First-principles data

r2SCAN predicts that Ru3Ga2Al [P4/mmm, tetragonal] has a volume per atom of 13 Å³/atom. PBEsol+DMFT at 600 K gives CdMn6O8 [Fm-3m] (double counting: following, kelvin: 600) a spectral weight on magnetic ions normalised to the total at the poorer edge of the DMFT energy gap, assigned 0 if there is no gap or a broad band sets it of 0.0 % and an average long-lived magnetic moment of the Mn atoms from DMFT of 4.6 Bohr magnetons. PBE gives K2PtP2 [Cmcm, orthorhombic] a net magnetization of 0.0 μB per atom. r2SCAN gives LiSc3Al3Si2 [P-62m, hexagonal] a bulk modulus of 91 GPa. PBEsol, Reuss's bound at 300 K gives LaRhGe3 [I4mm, tetragonal] a PBEsol Reuss bulk modulus KR at 300 K of 104.3 GPa. r²SCAN+U+rVV10 predicts that CrMoCl6 [R-3, rhombohedral] has a theoretical band gap of 1.6 eV. r2SCAN predicts that LiMgBe2H7 [C2, monoclinic] has a volume per atom of 8 Å³/atom. PBE+U gives CsMnO(TeO3) [C2/m] a net magnetization of 0.0 μB per atom. r2SCAN gives GdCoIrSi2 [I-4m2, tetragonal] a maximum local magnetic moment of 7.12 Bohr magnetons, a magnetisation μ0M of 0.00 T, an absolute value of the spin polarization at EF of 0.0 % and a magnetic energy difference ΔE = E_other − EFM (lowest-energy other order) of -27 meV per magnetic atom. r²SCAN+rVV10 predicts that CuHgI3 [C2221, orthorhombic] has a net magnetization of 0.0 μB per atom. r2SCAN predicts that Y5CdAs4 [I4/m, tetragonal] has a volume per atom of 25 Å³/atom. r²SCAN+rVV10 gives RbLuMnSe3 [Cmcm] a theoretical density of 5.53 g/cc, an energy above the convex hull of competing phases of -5 meV atom⁻¹ and an E_coh per atom of 4.46 eV/atom. PBE predicts that Be4AlPS4 [P21] has a heat of formation of -0.9 eV/atom. HSE06 gives Ba5MoSi2O12 [C2] a theoretical smallest direct band-gap energy Eg,dir of 4.22 eV. r2SCAN predicts that delafossite AgRhO2 [R-3m] has a theoretical density of 7.91 g/cc, an energy above the convex hull of competing phases of -1 meV atom⁻¹ and an E_coh per atom of 4.22 eV/atom. r2SCAN gives VCrP [P-62m, hexagonal] a volume per atom of 12 Å³/atom.